Simulation summary

formula  system  method  remark  result
non-crystalline SiO2 with 4.1 surface OH groups per square nanometer  reaction O-H* + InCp → O-In* + CpH (InCp = (cyclopentadienyl)indium), 1.45 nm² periodic slab model  rev-vdW-DF2//r2SCAN+rVV10  r2SCAN+rVV10 missed its lab check on barriers; one patch of a glass that a learned potential made; the slab has a lower form  transition-state energy (relative to the separated reactants) 0.03 eV
bare Ru(0001) surface  reaction Ru(chd)(CO)3 → Ru(chd)(CO)2* + CO* (Ru(chd)(CO)3 = tricarbonyl(1,3-cyclohexadiene)ruthenium) at a full inhibitor layer of bis(dimethylamino)dimethylsilane (bound by SiMe2(NMe2)2 → SiC6H17N2* + ½ H2; 1.9 per nm²), less one molecule per cell,, 1.57 nm² periodic slab model  optB88-vdW//r2SCAN+rVV10  not checked against measurements; an unconfirmed saddle  transition-state energy (relative to the separated reactants) -3.02 eV; activation barrier (from the adsorbed state) 0.01 eV; shift of the transition-state energy by the inhibitor (inhibited less uninhibited surface, each at its best site) 0.20 eV
bare W(110) surface  reaction Mo(NtBu)2(NMe2)2 → Mo(NtBu)2(NMe2)* + NMe2* (Mo(NtBu)2(NMe2)2 = bis(tert-butylimido)bis(dimethylamido)molybdenum) at a full inhibitor layer of ethanol (bound by EtOH → C2H5O* + ½ H2; 6.7 per nm²), 1.48 nm² periodic slab model  rev-vdW-DF2//r2SCAN+rVV10  not checked against measurements; a higher saddle may lie on the way; an unconfirmed saddle; the inhibitors move aside, over an unknown barrier  transition-state energy (relative to the separated reactants) 3.67 eV; activation barrier (from the adsorbed state) 4.38 eV; shift of the transition-state energy by the inhibitor (inhibited less uninhibited surface, each at its best site) 8.42 eV
amorphous Si3N4 with 4.3 NH2 and 4.3 NH per nm², carrying the product of N-H* + Mo(NtBu)2(NMe2)2 → N-Mo(NtBu)2(NMe2)* + HNMe2  reaction Mo(NtBu)2(NMe2)* + H2 → MoH(NtBu)2* + HNMe2, 2.33 nm² cell  r2SCAN+rVV10  not checked against measurements; its edge-sharing tetrahedra may be unusually reactive; one patch of a glass that a learned potential made; the reference surface relaxed to a lower form; the slab has a lower form  transition-state energy (relative to the separated reactants) 1.24 eV; reaction energy (from the separated reactants to the adsorbed products) 0.14 eV; reaction energy (from the separated reactants to the separated products) 0.75 eV; desorption energy of the gaseous product 0.61 eV